- Ge(111) whose top Ge atoms each carry one Cl, after 21.7 O per nm² have adsorbed, simulation cell with a 1.25 nm² cross-section parallel to the surface: RPBE//r2SCAN+rVV10 (remark: a rebuilt layer, which a real surface needn't reach; r2SCAN+rVV10 missed its lab check on level shifts) shift of the vacuum level from the unmodified surface, relative to the potential deep in the slab -0.35 eV
- InF3(01-12) slab, ligand transfer F* + GaCl3 → Cl* + GaFCl2, which hands Cl to a top In atom (originally bonded to 6 F), simulation cell with a 1.17 nm² cross-section parallel to the surface: r2SCAN+rVV10 (remark: not checked against measurements) energy of the lowest-energy bound state located relative to the separated reactants -2.20 eV, energy of the separated products relative to the most strongly bound state found 2.23 eV
- reaction IrCp(CO)2* → Ir(CO)2* + (Cp)* on Ir(211) precovered with 7.7 CO per nm², 1.82 nm² of surface per periodic cell: r2SCAN+rVV10//rev-vdW-DF2 (remark: the same calculation in rev-vdW-DF2 missed its lab check on clean surfaces' barriers; the saddle has no imaginary mode on a rigid slab) apparent activation energy relative to the gas-phase reactant -3.56 eV
- In at the Rh/SiO2 coincidence phase boundary, (111) plane of Rh against the O-terminated (0001) plane of α-quartz SiO2, 1 solute per 0.81 nm², 13:4 surface unit cell match, twist angle 13.9°, SiO2 strain -1.5% and -1.5%: GGA-PBEsol (remark: not checked against measurements; an idealized interface, with no sites tried inside the SiO2) segregation energy at the preferred site with respect to the substitutional position in bulk Rh (negative = exothermic) -1.11 eV
- wurtzite AlN, H-Li pair (H_i–Li_Al), charge +1, Cs symmetry, atom: the defect's H, with 1 N and 1 Li as neighbours: r²SCAN (remark: the ground state's spin is unsure) angle at the hydrogen atom between its bonds to N and Li 167 °, H...N separation to the closest acceptor toward which the N-H bond is directed 2.41 angstrom, N···N distance to the nearest acceptor that the N–H bond points toward 3.27 angstrom, ∠N–H···N (nearest acceptor faced by N–H) 142 °
- a 6-atom Pd cluster on a free monolayer of MoS2, with one top S in 16 missing, lowest form found, unreacted with the surface: GGA-PBEsol (remark: the same calculation in r2SCAN+rVV10 missed its lab check; each separated part has a vacancy of its own) energy gain per atom on clustering of isolated adatoms (positive if clustering is favourable) -1.11 eV, binding energy of one atom to the rest of the adsorbed cluster, relative to an isolated adatom (positive if bound) -0.86 eV, ΔE of fission into supported clusters of size 4 and 2 -0.43 eV, ΔE of fission into supported clusters of size 3 and 3 -0.17 eV
- cubic Y2O3 (Ia-3), Ca on Y's site next to N on O's site, charge +1, spin 1/2, on the Y site with 6 O at a mean 2.28 Å, about C1 symmetry, nucleus: N with 1 O at 1.39 Å, 1 Ca at 2.36 Å and 2 Y at 2.45 to 2.61 Å, part of the defect and with the most spin: HSE ¹⁴N principal hyperfine coupling constant (smallest in magnitude) -10.1 MHz, ¹⁴N A-tensor eigenvalue of intermediate magnitude -13.2 MHz, ¹⁴N hyperfine A-tensor eigenvalue with the largest absolute value 93.4 MHz, core-polarization correction to the ¹⁴N Fermi-contact hyperfine coupling -34.9 MHz
- the first transition state in the aqueous cleavage of the Si-O bond of Si(OSiH3)2(O⁻)-OSiH3 (a cluster model of SiO2 in an alkali) by H3PO4, 3 further explicit waters, etchant at 1 mol/L, associative path; at this point: Si-O forms: B3LYP-D4/C-PCM distance between the central Si and the leaving O 1.642 angstrom, imaginary-mode frequency νi (magnitude) 103 cm-1, length of the partially formed Si-O bond 2.291 angstrom, forming bond–leaving group bond angle 80 °
- CH adsorbate on Al/Cu-terminated η2-CuAl(001) slab (axes b < c < a): r2SCAN+rVV10//rev-vdW-DF2 (remark: the same calculation in rev-vdW-DF2 missed its lab check) E_form using CH4 gas and H2 gas as references 1.44 eV
- additional Cl atom in a-Ru72B28, in one cell, at the highest saddle of the easiest endless path, with nearby atoms B 1.82, Ru 2.24, Ru 2.25, Ru 2.30, Ru 2.51, Ru 2.76, Ru 2.79, Ru 2.87 Å away: r²SCAN (remark: a learned potential made the glass; no mode is imaginary here, as the unstable one also moves the host) lowest of the three Cl vibrational frequencies with host atoms fixed 240 cm-1, rigid-host ν_vib(Cl) for the middle of the three modes 278 cm-1, ν_max of the three Cl modes (host fixed) 393 cm-1
- sapphire (Al2O3), Mg-La pair (Mg_Al–La_Al), charge 0, spin 1/2, about C1 symmetry, nucleus: O with 3 Al at 1.86 to 1.97 Å, 1 O at 2.12 Å and 1 Mg at 2.27 Å, with the most spin: PBEsol on HSE06 geometries isotropic ¹⁷O HFCC -37.9 MHz, ¹⁷O anisotropic hfi parameter (A∥ − a)/2 -62.3 MHz, ¹⁷O quadrupole coupling constant -5.05 MHz, Voronoi spin population of the atom 0.388 electrons
- fluorinated anatase-phase TiO2(101) with 5.2 and 5.2 nm⁻² of terminal and bridging F respectively, after replacing 5.2 nm⁻² O by 2 F each, reaction O(surface) + F2(g) → 2 F(surface) + 1/2 O2(g), simulation cell with a 1.16 nm² cross-section parallel to the surface: r2SCAN+rVV10 (remark: not checked against measurements; a rebuilt layer, which a real surface needn't reach) average reaction energy from zero to this coverage -4.03 eV
- a Ga dangling bond (backed by three N) near the interface of SiO2 on the polar faces of Al0.25Ga0.75N, 0.6 Å into the Al0.25Ga0.75N from interface 1, the metal face, (0001), of Al0.25Ga0.75N against SiO2, total charge 0, reaction: among the atoms of Ga-H + HCl, a step that breaks Ga-O, Ga-H and Cl-H and forms Al-Cl and H-H: HSE (remark: one path at one site in one model; a more direct path may be much lower; an end point may not be fully relaxed; may include a change elsewhere in the stack; the climb out of an intermediate well exceeds this barrier; more than one step, with one saddle converged; not checked against measurements) forward energy barrier 0.12 eV
- bare A face of InP(111) reconstructed with 2×2 periodicity, reaction Si2H6(g) → SiH3* + SiH3* (dissociative adsorption; SiH3 goes to the In atom and SiH3 to the P atom) at two bonded surface atoms (bare In and bare P), cell cross-section 1.80 nm² parallel to the surface: transition-state theory on HSE06-D3(BJ)//r2SCAN+rVV10 (remark: r2SCAN+rVV10 missed its lab check on barriers) log10 of the reaction rate per free site in s⁻¹ from the gas at 1 Torr and 400 °C -4.3, log10 of the reaction rate per free site in s⁻¹ from the gas at 1 Torr and 550 °C -3.1, log10 of the reaction rate per free site in s⁻¹ from the gas at 1 Torr and 700 °C -2.3, base-10 logarithm of the rate constant (s⁻¹) at 400 °C, with the adsorbed state as the initial state 2.2, base-10 logarithm of the rate constant (s⁻¹) at 550 °C, with the adsorbed state as the initial state 3.9, base-10 logarithm of the rate constant (s⁻¹) at 700 °C, with the adsorbed state as the initial state 5.1
- amorphous In-Ga oxide (In:Ga = 2:1), O atom (bonded to 2 In and 1 Ga; 2.73 Å from the defect) at an O vacancy with one H 4.4 Å away (charge +1; as H on metal; the missing O was bonded to 1 In and 2 Ga; the metals nearest to the vacant site are Ga at 2.1 Å, Ga at 2.5 Å, In at 2.7 Å, In at 3.1 Å and Ga at 3.2 Å): HSE06 on r2SCAN geometries (remark: such values missed their lab check; a learned potential made the glass) ¹⁷O quadrupole coupling C_Q (eQV_zz/h) 5.27 MHz
- bare (0001)-oriented Ru, band of the rock of CH3 bonded to C (the 3rd highest in wavenumber of 4 such; 2 modes per cell) at the reacting site after the step AlMe2(OiPr) → AlMe(OiPr)* + Me*, cell covering 1.0 square nanometres: rev-vdW-DF2 (remark: such values missed their lab check in r2SCAN+rVV10; the product may have lower forms) intensity-weighted harmonic frequency ΣI_iω_i/ΣI_i 886 cm-1